Task: estimate the DFT (PBEsol) result for Sr₆SnGeO₂ (Pmma) (2 + 2 superlattice).
Answer: average distance between Ge and its 12 nearest neighbours 3.548 Å